| compound | space group | theory | result |
|---|---|---|---|
| NaTmP2O7 | C2 | r2SCAN shifted to the HSE06 gap | n(0) 1.61; electronic part of the relative permittivity (εel) 2.59; n(589 nm) 1.62; optical birefringence (λ → ∞) 0.016; birefringence at a wavelength of 589 nm 0.016; Abbe value 76 |
| AmRb2O4 | I4/mmm, no. 139 | HSE | computed energy band gap 1.7 eV |